Simulation summary

At the PBEsol level, a neutral In-on-P antisite in InPS4 (space group I-4) (30-atom cell) (remark: doubtful) shows a net spin magnetic moment per cell of 1.925 Bohr magnetons and a highest spin magnetic moment among all atomic sites of 0.177 Bohr magnetons.
At the LDA level, a neutral Y monovacancy in YScInN₃ (space group P3m1, #156) (supercell size: 24 atoms) (remark: doubtful) shows a net spin magnetic moment per cell of 0.160 Bohr magnetons and a highest spin magnetic moment among all atomic sites of 0.058 Bohr magnetons.
According to r²SCAN, Cl at the O position (next to 1 Mg and 3 Zn) in Mg₂CdZnO₄ (space group P3m1, #156) (25% Cl substitution) (remark: doubtful) has a net spin magnetic moment per cell of 0.283 Bohr magnetons and a highest spin magnetic moment among all atomic sites of 0.062 Bohr magnetons.
According to vdW-DF-C09, Pb at the Al position in AlP (space group I4̄m2, #119) (-2% biaxial strain in the (001) plane, 1/16 doping) (remark: doubtful: the moment doesn't fit the electron count, so bands are partly filled on this k-mesh) has a net spin magnetic moment per cell of 0.778 Bohr magnetons and a highest spin magnetic moment among all atomic sites of 0.102 Bohr magnetons.
According to LAK, a neutral O vacancy in rutile VO2 (space group P42/mnm) (24-atom cell) (remark: doubtful) has a net spin magnetic moment per cell of 10 Bohr magnetons.
At the LDA+U level, P at the O position (site 2 of 2) in layered Li₂MnO₃ (substituted fraction x = 1/18) shows a net spin magnetic moment per cell of 1 Bohr magnetons and a highest spin magnetic moment among all atomic sites of 3.087 Bohr magnetons.
At the PBEsol level, Ni substituting for Fe in BaFe2S4 (space group P63) (1 in 8) shows a net spin magnetic moment per cell of 2.002 Bohr magnetons and a highest spin magnetic moment among all atomic sites of 2.648 Bohr magnetons.
At the PBE level, a neutral N monovacancy (next to 1 Ge and 2 Hf) in GeHf₅N₈ (space group I4̄, #82) (supercell size: 28 atoms) shows a net spin magnetic moment per cell of 1 Bohr magnetons and a highest spin magnetic moment among all atomic sites of 0.069 Bohr magnetons.
According to PBE, F at the O position (site 2 of 2) in BaSr₂Ti₃O₉ (space group P3̄m1, #164) (substituted fraction x = 1/18) (remark: doubtful) has a net spin magnetic moment per cell of 0.115 Bohr magnetons and a highest spin magnetic moment among all atomic sites of 0.027 Bohr magnetons.
According to PBEsol, I substituting for S (6-fold site) in a sheet of Sb2S3 (under -0.5% of biaxial strain in its plane, 8.33% I) (remark: doubtful) has a net spin magnetic moment per cell of 0.323 Bohr magnetons and a highest spin magnetic moment among all atomic sites of 0.023 Bohr magnetons.
At the PBE level, C at the N position (site 1 of 2) in orthorhombic MgGeN₂ (space group Pna2₁, #33) (substituted fraction x = 1/16) shows a net spin magnetic moment per cell of 1 Bohr magnetons and a highest spin magnetic moment among all atomic sites of 0.652 Bohr magnetons.
According to r²SCAN, a neutral Ga monovacancy in ordered Ga₀.₅Al₀.₅N (space group P3m1, #156) (supercell size: 36 atoms) (remark: doubtful) has a net spin magnetic moment per cell of 3 Bohr magnetons.